{"compound": "V2N", "space_group": "P-31m", "system": "In_N defect, lowest-energy inequivalent site", "method": "r2SCAN", "Bader charge on In [e]": -0.91, "In site moment, m(In) [μ_B]": 0, "trace of the relaxation volume tensor [Å^3]": 18.3, "d_min(In-V) [Å]": 2.35}
{"compound": "(0001) face of wurtzite-structure ZnO after hydroxylation, carrying 5.6 OH bridges per nm²", "system": "Cl atom (bonded to Cl) of intact adsorbed Cl2, adsorbed at a surface density of 0.92 × 10¹⁴ per cm²", "method": "HSE06 ΔSCF on r²SCAN+rVV10 geometries", "remark": "its lab check passed, but had no case like this; the slab has an unscreened polarization field; partly dissociated, with a bond stretched by over 18%; the slab's own field lowers the top's lines by roughly 0.2 eV against the substrate's; at best metastable, as a reacted form is lower; a bond of the surface opens; less sure, as electrons probably drifted into a level that the hole pulls down", "Cl 2p3/2 binding energy (referenced to the vacuum level of the adsorbate-free surface, calibrated to one measured line) [eV]": 201.89}
{"compound": "HfZrO4", "space_group": "Pc", "system": "Sc_Hf-H_i pair, polar orthorhombic phase, Hf and Zr in alternate (001) planes, charge +1, spin 1/2, about C1 symmetry, nucleus: O with 1 Hf at 2.03 Å, 1 Sc at 2.11 Å and 1 Zr at 2.16 Å, 2.65 Å from the atom with the most spin", "method": "PBEsol on HSE06 geometries", "remark": "the sign means little, as η is near 1", "nuclear quadrupole coupling constant of ¹⁷O [MHz]": 1.04}
{"compound": "amorphous Ga-Zn oxide (Ga:Zn = 1:1)", "system": "Ga atom (with a share of the trapped electrons; neighbours O at 1.85, 1.87 and 1.94 Å; nearest metal Ga at 2.59 Å; 3.73 Å from the defect) at interstitial H (charge -1; as a hydroxyl; nearest metals Zn at 2.2 Å, Zn at 2.4 Å, Ga at 2.5 Å, Ga at 3.0 Å and Ga at 3.0 Å)", "method": "LAK on r²SCAN geometries", "remark": "such values missed their lab check; a learned potential made the glass; metals trap two of the electrons; includes a lasting rearrangement of the glass; the sign means little, as η is near 1", "quadrupole interaction constant C_Q of the ⁷¹Ga nucleus [MHz]": 14.3, "asymmetry η_Q of the quadrupole coupling tensor": 0.96}
{"compound": "wurtzite AlN", "space_group": "P63mc", "system": "Ca_Al defect, charge +1, spin 1, about Cs symmetry, nucleus: N with 3 Al at 1.91 to 1.94 Å and 1 Ca at 2.23 Å, with the most spin, mean of 2 alike", "method": "PBEsol on HSE06 geometries", "isotropic ¹⁴N hfcc [MHz]": 6.86, "¹⁴N dipolar HFCC A_dip (A∥ = A_iso + 2A_dip) [MHz]": 12.2, "¹⁴N NQCC [MHz]": 3.18, "Voronoi spin population of the atom [electrons]": 0.521}
{"compound": "an O vacancy near the interface of amorphous Al2O3 on amorphous SiO2", "system": "2.6 Å into the amorphous Al2O3 from interface 1, total charge 0, reaction: the O vacancy + H2 → 2 H on its cations", "method": "r²SCAN+rVV10 + transition-state theory with a kT/h prefactor", "remark": "one path at one site in one model; not checked against measurements", "log10(k_rev/s⁻¹) with zero-point energy correction at 125 °C": -16.3, "log10(k_rev/s⁻¹) with zero-point energy correction at 400 °C": -4.1}
{"compound": "non-crystalline In–Ga–Zn oxide with [In]:[Ga]:[Zn] = 1:2:1", "system": "O atom (bonded to 3 Ga and 1 Zn; 3.04 Å from the defect) at interstitial H (charge +1; as a hydroxyl; nearest metals Ga at 2.4 Å, Ga at 2.4 Å, Zn at 2.6 Å, Zn at 2.7 Å and In at 2.8 Å)", "method": "LAK on r²SCAN geometries", "remark": "such values missed their lab check; a learned potential made the glass", "¹⁷O QCC (C_Q) [MHz]": 3.38}
{"compound": "WSe2 (2H polytype, P63/mmc) containing 6.7×10²⁰ Tc atoms per cm³ on 4.17% of its W lattice sites", "system": "bulk vdW solid, neutral dopant array, undoped-host lattice parameters from r2SCAN+rVV10, site point group mm2, SOC off", "method": "TASK on r²SCAN+rVV10 geometries", "remark": "not checked against measurements; another form is close in energy, and other methods may prefer it", "magnetic moment per dopant atom [μ_B]": 1, "magnetic moment of the technetium atom [μ_B]": 0.57, "magnetic moment on the neighbours of Tc [μ_B]": 0.04}
{"compound": "Ni", "space_group": "Fm-3m", "system": "free-standing 2.94 nm thick (100) film, 17 atomic layers, 300 K, current along [011]", "method": "PBEsol", "remark": "not checked against measurements", "ballistic electrical conductance per unit transverse length [G₀/nm]": 62.3, "Sharvin conductance per unit cross section G_Sh/A [×10¹⁵ S/m²]": 1.64, "ballistic conductance per unit area relative to bulk": 0.862, "conductivity relative to bulk at the same constant relaxation time": 0.805, "majority-spin ballistic conductance fraction G_maj/(G_maj + G_min) [%]": 31}
{"compound": "hydroxylated (0001) surface of α-Al2O3 with a bridging OH density of 15.3 nm⁻²", "system": "Al atom (in C4H13AlNO; bonded to H, O and N, and to 3 O of the surface) of the adsorbed product of the step O-AlH2(NEtMe2)* + H2O → O-AlH(OH)(NEtMe2)* + H2 (earlier: AlH3(NEtMe2) binds at O-H and loses H as H2), adsorbed at a surface density of 0.73 × 10¹⁴ per cm²", "method": "r²SCAN on r²SCAN+rVV10 geometries", "remark": "the product may have lower forms", "atoms-in-molecules (AIM) charge on Al in the ground state [e]": 2.45, "final-state Bader charge of Al, including the core-hole charge [e]": 2.72, "screening electrons gained by the adsorbate with the core hole (Bader count, which overstates charge transfer)": 0.28}
{"compound": "amorphous In-Ga-Zn oxide (In:Ga:Zn = 3:2:1)", "system": "Ga atom (neighbours O at 1.82, 1.84, 1.88 and 1.88 Å; nearest metal In at 3.26 Å; 2.66 Å from the defect) at interstitial H (charge +1; as a hydroxyl; nearest metals Ga at 2.3 Å, Zn at 2.5 Å, Ga at 2.7 Å, In at 2.7 Å and Ga at 3.0 Å)", "method": "LAK ΔSCF on r²SCAN geometries", "remark": "not checked against measurements; a learned potential made the glass; without the cell's charged background, about 0.2 eV higher per unit of positive charge", "Ga 2p binding energy relative to the average for gallium in the defect-free film [eV]": 0.10}
{"compound": "amorphous BN with sp² bonding", "system": "reaction B-N + HCl → B-Cl + H-N of one molecule with one B-N bond, bare site, one typical 1.47 Å bond, target B with 3 N neighbors, leaving N with 3 B neighbors, angles to the bond 110° and 122°", "method": "r²SCAN+rVV10", "remark": "the glass is a bond-switching model", "net atomic charge on the attacked B (Bader) [e]": 2.27, "Bader charge on the leaving N atom [e]": -2.25}